First-principles data

Stillinger-Weber (force field) run on mercury zinc sulfide HgZn₆S₇ (R3m, no. 160) finished: elastic stiffness constant C44 = 20.88 GPa, VRH Poisson's ratio = 0.369, longitudinal acoustic velocity (polycrystalline average) = 4.734 km/s, transverse wave speed cT in a polycrystalline solid = 2.158 km/s, Debye temperature from elastic constants = 264.6 K
PET-OMAD-S (machine-learned potential) run on MgCd₃SeTe₃ (R3m, no. 160) finished: elastic stiffness constant C44 = 11.88 GPa, VRH Poisson's ratio = 0.349, longitudinal acoustic velocity (polycrystalline average) = 3.345 km/s, transverse wave speed cT in a polycrystalline solid = 1.609 km/s, Debye temperature from elastic constants = 169.2 K